Computed values

## a-In–Ga–Zn–O with cation ratio In:Ga:Zn = 1:4:1, O atom (bonded to 3 Ga; 2.92 Å from the defect) at an O vacancy holding two H (charge 0; as two H on metals; the missing O was bonded to 1 In, 1 Ga and 1 Zn; nearest metals Ga at 1.7 Å, Zn at 2.1 Å, In at 2.3 Å, Ga at 3.3 Å and Ga at 3.7 Å)
DFT (r2SCAN) results
remark: not checked against measurements; a learned potential made the glass; with the core hole its sign may differ
initial-state O 1s binding energy relative to the average for oxygen in the defect-free film: 0.36 eV
initial-state O 1s core-level shift (CLS) from the same atom's binding energy in the pristine structure: 0.04 eV

## amorphous Ta$_{2}$O$_{5}$ surface with OH at an areal density of 4.7 nm⁻², Ti atom (in C6H15O3Ti; bonded to 3 O, and to 3 O of the surface) of the adsorbed product of the step O-Ti(OiPr)3* + H2O → O-Ti(OH)(OiPr)2* + iPrOH (earlier: Ti(OiPr)4 binds at O-H and loses OiPr as iPrOH), adsorbate coverage of 0.79 per nm²
r2SCAN+rVV10 results
remark: one small patch, and a learned potential made the glass; the surface is metastable, as it has a lower form; the product may have lower forms
smallest bonded Ti–O distance: 1.82 angstrom
distance from Ti to its farthest bonded O neighbor: 1.83 angstrom
d$_{min}$(Ti_ads–O_surf): 2.10 angstrom
Ti-O bond length to surface (max): 2.27 angstrom
z coordinate relative to the highest non-hydrogen atom of the slab without adsorbate: -0.5 angstrom

## cassiterite (tin dioxide), Ru$_{\mathrm{Sn}}$, charge +1, spin 3/2, about D2h symmetry, nucleus: O with 1 Ru at 1.98 Å and 2 Sn at 2.11 Å, 1.98 Å from the atom with the most spin, mean of 2 alike
DD-PBE0 on HSE06 geometries results
isotropic hyperfine parameter a for ¹⁷O: -1.66 MHz
anisotropic part b of the ¹⁷O hyperfine interaction (A∥ = a$_{iso}$ + 2b): -4.02 MHz
e²qQ/h for ¹⁷O: 6.45 MHz
Voronoi spin population of the atom: 0.092 electrons

## the reaction Mo(C6H6)2* → Mo(C6H6)* + C6H6* on Mo(321) precovered with 6.6 CO per nm², 1.67 nm² cell
harmonic transition-state theory on r2SCAN+rVV10//rev-vdW-DF2 results
remark: the same calculation in rev-vdW-DF2 missed its lab check on clean surfaces' barriers; a bond is so stretched that an adsorbate may be little more than its pieces; the saddle has no imaginary mode on a rigid slab; a lower path may have been missed; may be too fast, as any rise to the separated fragments isn't counted
log10 k$_{f}$(200 °C) in s⁻¹: 6.5
log10 k$_{f}$(300 °C) in s⁻¹: 7.6
log10 k$_{f}$(400 °C) in s⁻¹: 8.4

## cubic strontium titanate, Ir$_{\mathrm{Ti}}$
DD-RSH-CAM results
d$_{min}$(Ir–O), q = +3: 1.89 angstrom
displacement of Ir from the lattice site in charge state +3: 0.00 angstrom
d$_{min}$(Ir–O), q = +2: 1.90 angstrom
displacement of Ir from the lattice site in charge state +2: 0.00 angstrom
d$_{min}$(Ir–O), q = +1: 1.88 angstrom
displacement of Ir from the lattice site in charge state +1: 0.00 angstrom

## ordered Hf$_{0.5}$Zr$_{0.5}$O$_{2}$ (No. 7), Mg$_{\mathrm{Hf}}$–N$_{\mathrm{O}}$ complex, polar orthorhombic phase, Hf and Zr in alternate (001) planes, charge +2, spin 1/2, on the O site with 2 Hf and 1 Zr at a mean 2.11 Å, about C1 symmetry, nucleus: Zr with 7 O at 2.09 to 2.29 Å, 3.02 Å from the atom with the most spin
PBEsol on HSE06 geometries results
remark: the isotropic part is numerically unsure by about 3 MHz; the isotropic part lacks core polarization
isotropic ⁹¹Zr HFCC: -23.9 MHz

## Ga$_{2}$O$_{3}$ in the amorphous state, Ga atom (bonded to 5 O; to 4 O without the defect; 2.48 Å from the defect) at interstitial H (charge +1; as a hydroxyl; nearest metals Ga at 2.4 Å, Ga at 2.5 Å, Ga at 2.8 Å, Ga at 3.0 Å and Ga at 3.1 Å)
LAK on r2SCAN geometries results
remark: such values missed their lab check; a learned potential made the glass; includes a lasting rearrangement of the glass
gallium-71 quadrupolar coupling C_Q: -27.4 MHz

## a-Ga-Zn-O (cation ratio Ga:Zn = 1:1), O atom (bonded to 2 Ga and 2 Zn; 4.00 Å from the defect) at interstitial H (charge +1; as a hydroxyl; nearest metals Zn at 2.4 Å, Zn at 2.5 Å, Zn at 2.5 Å, Ga at 3.0 Å and Zn at 3.0 Å)
DFT (r2SCAN) results
remark: not checked against measurements; a learned potential made the glass; without the cell's charged background, about 0.2 eV higher per unit of positive charge; with the core hole its sign may differ
initial-state O 1s binding energy relative to the average for oxygen in the defect-free film: 0.53 eV
initial-state O 1s core-level shift (CLS) from the same atom's binding energy in the pristine structure: 0.10 eV